Calculated properties

In2Si2Te3S3 (#8) / r2SCAN+D3(BJ) / mean nearest-neighbour distance of Te 2.506 Å / mean nearest-neighbour distance of S 2.134 Å
Ga2TeS4 (#12) / r2SCAN+D3(BJ) / mean nearest-neighbour distance of Te 2.694 Å / mean nearest-neighbour distance of S 2.275 Å
Sb2As2TeSe5 (#8) / r2SCAN+D3(BJ) / mean nearest-neighbour distance of Te 2.931 Å / mean nearest-neighbour distance of Se 2.551 Å
Ga2Te5 (C2/m) / r2SCAN+D3(BJ) / mean nearest-neighbour distance of Te 2.702 Å